HSE06 + transition-state theory with r2SCAN prefactors run on hydrogen interstitial (H_i) in a-InGaZnO4 quenched at a rate of 270 K/ps, S8 (168-atom structural model) (remark: a learned potential made the glass; the activation energy is too high, to judge by measurements) finished: log10 of the defect diffusivity in cm²/s, charge +1, 100 °C = -16.3, log10 of the defect diffusivity in cm²/s, charge +1, 200 °C = -13.2, log10 of the defect diffusivity in cm²/s, charge +1, 300 °C = -11.2, log10 of the defect diffusivity in cm²/s, charge +1, 400 °C = -9.8